Simulation summary

gaseous Ge(OH)2
functional: PBE0-D3(BJ)
shortest Ge-O distance (centre to ligand): 1.772 Å
longest Ge-O distance (centre to ligand): 1.797 Å
intrinsic atomic orbital charge on the central Ge: 0.86 e
Bader charge on the central Ge: 1.28 e

gaseous Ge(OH)4⁺, doublet, cation of: tetrahydroxygermane
functional: ωB97X-D3(BJ)
shortest Ge-O distance (center to ligand): 1.707 Å
longest Ge-O distance (center to ligand): 1.828 Å
smallest O-Ge-O angle: 75 degrees
largest O-Ge-O angle: 119 degrees

gaseous [Ge(OMe)2]2
functional: PBE0-D3(BJ)
shortest Ge-O distance (centre to ligand): 1.793 Å
longest Ge-O distance (centre to ligand): 2.011 Å
intrinsic atomic orbital charge on the central Ge: 0.80 e
Bader charge on the central Ge: 1.34 e
distance between the two central atoms: 3.176 Å

gaseous Ge(OEt)4⁺, doublet, cation of: tetraethoxygermane
functional: ωB97X-D3(BJ)
shortest Ge-O distance (center to ligand): 1.720 Å
longest Ge-O distance (center to ligand): 1.955 Å
smallest O-Ge-O angle: 96 degrees
largest O-Ge-O angle: 122 degrees

gaseous Ge(OH)(dmamp)⁻, doublet, rearranged, anion of: (1-dimethylamino-2-methyl-2-propoxo)(hydroxo)germanium
functional: ωB97X-D3(BJ)
remark: the ion is at best metastable
shortest Ge-O distance: 1.873 Å
Ge-N distance: 4.432 Å

gaseous Ge(OAc)2⁻, doublet, rearranged, anion of: bis(acetato)germanium
functional: ωB97X-D3(BJ)
shortest Ge-O distance: 1.931 Å

gaseous Ge(mmp)2, mmp: 1-methoxy-2-methyl-2-propoxo
functional: PBE0-D3(BJ)
shortest Ge-O distance (centre to ligand): 1.854 Å
longest Ge-O distance (centre to ligand): 2.357 Å
intrinsic atomic orbital charge on the central Ge: 0.76 e
Bader charge on the central Ge: 1.32 e